Relaxed structures from a DFT study of an O vacancy near the interface of amorphous Al2O3 on ZnO(11-20)

They can include metastable forms and reference structures, such as a clean host or a free molecule. Learned potentials proposed many of the starting structures, and made any amorphous part.

A periodic cell (Al100O277Zn128, charge +1, net moment 1 μB), relaxed in HSE06:
505
Lattice="11.2082 10.4233 0 -11.2082 10.4233 0 0 0 24.4161" pbc="T T T"
Zn -3.681 13.14 0.244
Zn 7.568 13.131 0.309
O -7.254 7.165 0.507
O 3.89 7.181 0.51
O -1.634 1.646 0.588
Zn 3.806 5.147 0.637
O -3.664 10.055 0.581
Zn -1.674 10.219 0.571
O -1.533 12.175 0.569
Zn 3.848 15.591 0.609
O -3.67 4.601 0.735
Zn 9.723 10.134 0.653
O -3.648 15.039 0.708
O 1.882 15.045 0.729
Zn 1.838 2.617 0.777
O 1.837 4.641 0.756
O -1.766 7.296 0.82
Zn -3.605 7.941 0.812
Zn 1.909 7.94 0.825
O -9.204 9.82 0.825
O 2.025 9.829 0.801
O -7.436 12.531 0.838
O 3.791 12.493 0.811
Zn 1.86 13.049 0.776
Zn 2.006 18.343 0.766
Zn -1.913 5.26 0.91
Zn 7.75 8.022 0.941
Zn -7.459 10.513 0.916
Zn 3.768 10.497 0.926
Zn -1.883 15.66 0.916
O -1.668 17.689 0.858
O 6.743 12.406 2.15
O -4.492 12.521 2.198
Zn -0.881 2.5 2.252
O -0.83 4.504 2.349
O 4.723 4.666 2.292
Zn -4.58 5.221 2.277
O 6.684 7.202 2.316
Zn -6.386 7.827 2.26
Zn 4.826 7.805 2.273
O -6.339 9.815 2.333
O -0.823 9.782 2.318
O 4.907 9.793 2.309
Zn 1.035 10.415 2.347
Zn 6.795 10.454 2.324
Zn -4.485 10.566 2.296
Zn -0.858 12.946 2.253
O 4.734 15.042 2.275
Zn -4.565 15.611 2.259
O 1.024 1.975 2.387
O -4.533 7.213 2.356
O 1.085 7.174 2.448
Zn -0.77 7.825 2.425
O 10.452 9.745 2.407
Zn -10.113 10.409 2.401
O 1.049 12.398 2.375
Zn -6.335 13.113 2.396
Zn 4.904 13.077 2.372
O -0.791 14.944 2.361
O 1.169 17.591 2.43
Zn 1 5.214 2.489
Zn 1.051 15.64 2.455
Zn -0.682 18.204 2.473
Zn 7.606 13.015 3.846
O -1.74 1.947 3.924
O -3.637 4.565 3.918
O -7.278 7.198 3.908
O 3.904 7.211 3.904
O -3.593 9.801 3.89
O -7.305 12.403 3.949
O -1.727 12.39 3.924
O 3.921 12.382 3.923
Zn -3.591 13.046 3.864
O -3.623 15.023 3.924
Zn 3.88 15.643 3.948
Zn 2.022 2.577 3.984
O 2.013 4.559 4.007
Zn -1.766 5.156 3.99
Zn 3.866 5.229 3.971
O -1.732 7.143 3.993
Zn -3.594 7.816 3.973
Zn 2.035 7.834 4.034
Zn 7.627 7.777 3.979
O -9.149 9.799 4.016
O 2.035 9.805 3.967
O 7.626 9.762 3.963
Zn -7.282 10.415 3.974
Zn -1.725 10.411 3.953
Zn 3.915 10.399 3.955
Zn 9.487 10.391 3.993
Zn 2.038 12.992 3.979
O 2.029 14.971 3.998
Zn -1.74 15.574 3.998
O -1.714 17.558 4.008
Zn 2.068 18.25 4.039
Zn -0.784 2.559 5.544
Zn -4.485 10.405 5.549
O -4.491 12.387 5.517
O 6.707 12.375 5.503
O 1.09 1.948 5.594
O -0.785 4.541 5.58
O 4.812 4.571 5.566
Zn -4.519 5.183 5.554
Zn 1.078 5.177 5.636
O -4.499 7.163 5.594
O 1.099 7.158 5.626
O 6.697 7.16 5.594
Zn -6.361 7.792 5.562
Zn -0.778 7.776 5.599
Zn 4.835 7.789 5.565
O -6.35 9.77 5.568
O -0.779 9.76 5.564
O 4.835 9.765 5.559
O 10.438 9.752 5.599
Zn -10.116 10.391 5.619
Zn 1.09 10.391 5.594
Zn 6.703 10.395 5.584
O 1.104 12.369 5.593
Zn -6.36 13.011 5.572
Zn -0.771 12.98 5.551
Zn 4.84 13.006 5.561
O -0.773 14.959 5.592
O 4.816 14.987 5.553
Zn -4.519 15.603 5.564
Zn 1.092 15.593 5.623
O 1.11 17.575 5.623
Zn -0.765 18.194 5.617
O -3.568 4.529 7.147
Zn -3.544 12.971 7.149
Zn 7.65 12.972 7.135
O -1.692 1.916 7.173
Zn 2.048 2.562 7.203
O 2.031 4.541 7.231
Zn -1.698 5.146 7.227
Zn 3.896 5.171 7.211
O -1.691 7.129 7.217
O -7.288 7.15 7.183
O 3.91 7.151 7.185
Zn -3.557 7.769 7.216
Zn 2.039 7.773 7.249
Zn 7.647 7.76 7.219
O -9.161 9.747 7.211
O -3.552 9.746 7.154
O 7.648 9.737 7.175
O 2.031 9.752 7.198
Zn -7.296 10.382 7.182
Zn -1.684 10.36 7.224
Zn 3.899 10.38 7.18
Zn 9.514 10.357 7.239
O -1.675 12.342 7.187
O -7.288 12.366 7.18
O 3.916 12.362 7.17
Zn 2.043 12.981 7.219
O -3.568 14.951 7.157
O 2.035 14.96 7.227
Zn -1.695 15.563 7.233
Zn 3.899 15.593 7.193
O -1.696 17.545 7.222
Zn 2.048 18.191 7.247
O 1.134 1.923 8.829
Zn -0.746 2.515 8.79
O -0.755 4.495 8.832
O 4.835 4.537 8.825
Zn -4.496 5.153 8.761
Zn -0.74 7.746 8.823
Zn -6.344 7.768 8.803
Zn 4.858 7.764 8.806
O -6.344 9.743 8.776
O -0.754 9.724 8.846
O 4.852 9.74 8.772
Zn -4.468 10.348 8.796
Zn 6.728 10.345 8.808
Zn -10.103 10.362 8.828
Zn 1.106 10.371 8.83
O -4.454 12.332 8.783
O 6.741 12.328 8.768
Zn -0.735 12.936 8.813
Zn -6.315 12.979 8.783
Zn 4.88 12.977 8.776
O -0.755 14.916 8.841
O 4.842 14.958 8.805
Zn -4.499 15.57 8.773
Zn -0.738 18.158 8.824
Zn 1.109 5.137 8.873
O -4.475 7.132 8.856
O 1.13 7.12 8.878
O 6.725 7.125 8.857
O 1.149 12.354 8.862
Zn 1.111 15.548 8.869
O 1.133 17.535 8.874
O -0.752 20.136 8.851
O -3.544 4.489 10.325
O -3.552 14.911 10.341
O -1.652 1.816 10.402
Zn 2.116 2.557 10.409
O -7.244 7.116 10.429
O -1.649 7.07 10.429
O 3.957 7.12 10.431
O -9.154 9.704 10.399
O -3.517 9.683 10.37
O 2.05 9.714 10.404
O 7.685 9.668 10.373
Zn -7.304 10.377 10.374
Zn 3.904 10.374 10.377
O -1.626 12.257 10.444
O -7.225 12.365 10.402
O 3.992 12.36 10.404
Zn -3.488 12.931 10.383
Zn 7.704 12.932 10.364
Zn 3.919 15.557 10.435
O -1.653 17.486 10.425
O 2.039 4.539 10.497
Zn -1.671 5.077 10.488
Zn 3.917 5.14 10.466
Zn -3.514 7.717 10.47
Zn 2.09 7.75 10.472
Zn 7.688 7.702 10.473
Zn 9.558 10.242 10.543
Zn -1.641 10.261 10.546
Zn 2.12 12.965 10.48
O 2.046 14.957 10.491
Zn -1.675 15.493 10.496
Zn 2.096 18.16 10.466
O -6.29 9.732 11.931
O 4.924 9.734 11.932
O 1.25 1.781 12.04
Zn -0.637 2.364 11.968
Zn -4.399 5.088 12.008
O 6.806 12.258 12.043
Zn -0.576 12.798 12.012
Zn -4.414 15.505 12.026
O -0.68 4.336 12.071
Zn -0.745 7.623 12.087
Zn -6.325 7.74 12.066
Zn 4.876 7.739 12.071
Zn -10.021 10.208 12.126
Zn -4.402 10.23 12.074
Zn 1.206 10.247 12.145
Zn 6.813 10.225 12.072
O 1.307 12.221 12.138
O -4.419 12.263 12.053
Zn -6.32 12.94 12.078
Zn 4.896 12.919 12.08
O -0.681 14.774 12.079
O 4.905 14.945 12.086
O -6.319 14.953 12.125
Zn -0.745 18.027 12.084
Zn 1.151 5.11 12.237
O -4.465 7.074 12.245
O 6.734 7.07 12.246
O 1.218 7.163 12.241
O -0.68 9.609 12.196
Zn 1.158 15.52 12.222
O 1.225 17.586 12.241
O -0.694 20.013 12.2
O -3.187 4.128 13.118
O -3.19 14.548 13.133
O -1.979 6.503 13.208
O -3.126 9.272 13.18
O 8.071 9.262 13.196
O -8.556 9.423 13.225
O 2.66 9.415 13.219
O -1.988 16.929 13.2
O -7.522 12.026 13.343
O 2.476 4.149 13.372
O 3.751 6.79 13.4
O 9.326 11.949 13.408
O -1.901 11.955 13.429
O 3.728 12.03 13.378
Al -3.444 12.871 13.435
Al 7.782 12.871 13.427
O 2.476 14.605 13.379
O 3.759 17.214 13.406
Al 2.121 2.395 13.524
Al -7.064 10.329 13.507
Al 4.149 10.323 13.509
Al -1.539 4.816 13.633
Al -3.333 7.573 13.581
Al 7.862 7.562 13.584
Al 2.29 7.762 13.587
Al -1.544 15.25 13.642
Al 4.008 15.458 13.59
Al 2.294 18.187 13.588
Al 3.982 5.037 13.658
Al 2.182 12.838 13.733
Al 9.599 9.938 13.901
Al -1.6 9.957 13.883
O 0.227 5.521 14.338
O 0.216 15.978 14.348
O 0.649 2.823 14.387
O 0.577 13.313 14.351
O -5.678 10.011 14.457
O 5.524 9.984 14.473
O -0.097 0.252 14.604
O -0.105 10.708 14.606
Al -0.781 1.938 14.841
O -1.237 8.353 14.783
O -4.381 12.419 14.841
Al -0.805 12.392 14.841
O 6.796 12.432 14.807
O 4.917 14.642 14.843
O -1.258 18.759 14.823
O -6.295 14.603 14.87
O -1.672 3.667 15.034
Al -0.067 7.05 15.135
O 1.361 8.11 15.095
O -1.683 14.148 15.076
O 1.374 18.549 15.099
Al -0.048 17.5 15.155
Al 1.298 4.309 15.337
O 7.538 7.33 15.339
O -3.669 7.388 15.337
Al 1.282 14.778 15.295
Al -4.417 10.687 15.39
Al 6.796 10.7 15.365
O -2.655 10.333 15.54
O 8.56 10.385 15.513
O 2.797 5.554 15.629
Al -10.203 9.87 15.721
Al 0.978 9.852 15.701
O 2.742 15.978 15.69
O -8.781 10.805 15.809
O 2.428 10.766 15.751
O 2.517 13.413 15.764
Al 6.155 13.667 15.924
Al -5.05 13.634 15.958
O 2.445 3.072 16.076
O -4.347 4.892 16.228
Al -2.208 7.92 16.245
Al 3.779 14.583 16.245
Al 3.806 4.143 16.302
O -6.227 7.723 16.327
O 4.98 7.686 16.322
O -4.372 15.289 16.274
Al -2.214 18.25 16.267
Al 6.336 6.545 16.433
Al -4.875 6.572 16.41
O -1.071 1.826 16.604
O -0.942 6.707 16.617
O -1.085 12.274 16.598
O -0.897 17.094 16.641
Al -1.282 3.579 16.756
O 0.274 4.42 16.822
Al 3.161 11.948 16.84
Al -1.244 14.03 16.778
Al 3.409 6.734 16.944
Al -8.067 11.976 16.926
O -6.52 13.077 16.917
O 4.654 13.123 16.924
O 0.362 14.803 16.875
O 6.33 10.525 17.041
Al 3.45 17.174 16.968
O -4.868 10.503 17.075
Al 9.455 10.62 17.08
Al -1.762 10.666 17.085
O -0.156 9.748 17.182
O -0.124 20.161 17.205
O 7.283 13.206 17.316
O -3.93 13.197 17.375
O 4.486 5.375 17.518
Al 4.985 9.121 17.545
O 4.525 15.793 17.464
Al -6.191 9.151 17.627
O 1.685 6.747 17.684
O -2.465 8.799 17.742
O 8.701 8.792 17.683
O 1.736 17.245 17.72
Al -3.805 4.611 17.896
Al 0.116 5.888 17.948
O -7.255 10.524 17.905
O 3.951 10.52 17.865
Al -3.797 15.004 17.929
O -4.032 6.589 18.007
Al 0.191 16.345 17.977
O -4.013 16.996 18.029
O -2.044 4.425 18.14
O -2.019 14.881 18.145
Al -4.211 11.709 18.233
Al 7.03 11.716 18.174
O 3.759 7.939 18.331
O -7.336 7.912 18.392
O 2.104 12.026 18.391
O -2.549 11.199 18.613
O 8.667 11.169 18.607
O -9.033 12.066 18.556
Al -0.23 9.02 18.824
Al -3.638 8.085 18.875
Al 7.575 8.095 18.866
O 2.764 14.567 18.863
Al -0.096 19.469 18.851
O 6.08 9.043 19.037
Al 4.488 14.904 19.011
O 2.825 4.183 19.083
Al 4.52 4.622 19.131
O -0.558 7.284 19.12
Al 2.252 7.632 19.089
O -5.068 9.114 19.144
Al 2.731 10.533 19.108
Al 1.311 13.476 19.091
O -0.507 17.747 19.123
Al 2.36 18.093 19.133
Al 1.334 3.086 19.225
O 1.53 9.229 19.248
Al -8.369 10.577 19.231
O 6.247 14.606 19.209
O -9.572 9.259 19.306
O -4.959 14.623 19.267
O 0.338 4.724 19.351
O -0.358 12.834 19.364
O 0.397 15.189 19.406
O -0.328 2.366 19.46
Al -1.261 3.92 19.726
Al -1.24 14.405 19.733
O 6.227 11.907 19.828
O -4.913 11.922 19.941
Al -1.55 11.72 20.072
Al 9.667 11.663 20.097
O 10.383 9.938 20.191
O -0.877 9.963 20.189
Al 5.573 10.265 20.219
O -2.596 2.749 20.304
O -2.567 13.247 20.314
Al -5.478 10.27 20.442
O 2.104 6.659 20.476
O -3.086 7.701 20.498
O 8.176 7.816 20.514
Al 6.942 13.548 20.466
Al -4.236 13.593 20.536
O 2.192 17.081 20.476
Al -1.453 6.916 20.621
O 3.804 10.303 20.579
Al 2.309 15.238 20.637
Al -1.391 17.425 20.638
O -7.276 10.307 20.678
Al 2.407 4.855 20.779
O 4.18 15.149 20.758
O 4.274 5.007 20.881
O -1.762 5.193 20.897
O 1.766 13.464 20.863
O -1.72 15.699 20.89
O 1.744 3.128 21.007
O 6.439 9.654 21.609
O -4.352 4.333 21.793
O -0.252 7.589 21.761
O -4.566 9.65 21.828
O -4.297 14.874 21.818
O -0.155 18.105 21.764
Al -0.391 9.974 21.938
Al -0.314 20.318 21.949
O -1.134 1.108 21.989
O -9.819 10.58 22.015
O 1.331 10.603 22.012
O -1.096 11.636 21.958
O -5.758 6.824 22.141
Al 1.494 7.118 22.102
Al -4.124 7.77 22.101
Al 5.274 15.492 22.073
Al 1.624 17.527 22.127
Al 1.638 1.949 22.244
Al 5.378 5.186 22.23
Al 7.257 7.965 22.173
Al 1.631 12.397 22.187
Al -8.058 10.113 22.335
Al 3.072 10.122 22.254
O 1.829 15.702 22.337
O 1.866 5.354 22.439
Al -2.581 4.908 22.486
O 5.609 6.978 22.534
O -8.261 8.277 22.531
O 2.82 8.295 22.462
Al -2.526 15.397 22.487
O -7.905 12 22.73
O 3.297 11.957 22.701
O -2.767 6.75 22.779
O -2.681 17.236 22.787
O -2.418 3.29 23.15
O -2.413 13.76 23.107
Al 6.202 10.274 23.241
Al -1.121 2.199 23.378
Al -6.626 7.92 23.398
Al 4.306 7.898 23.364
O -1.093 9.233 23.401
Al -1.091 12.717 23.362
Al -1.048 7.372 23.526
O 4.513 9.7 23.502
O 0.682 13.182 23.49
O -6.553 14.611 23.526
O 4.61 14.587 23.474
O -0.975 19.636 23.48
O 0.636 2.621 23.557
O -0.905 5.327 23.59
O -6.688 9.812 23.575
Al -4.849 10.163 23.587
O -5.084 12.005 23.621
O 6.103 11.988 23.587
Al 4.527 12.831 23.642
O -0.878 15.751 23.582
Al -0.948 17.775 23.561
Al -6.651 12.826 23.671
Al 0.837 5.205 23.82
O -4.822 8.247 23.785
O 7.171 8.921 23.782
Al 0.87 15.523 23.756
O 0.823 7.062 23.916
O 0.905 17.412 23.897
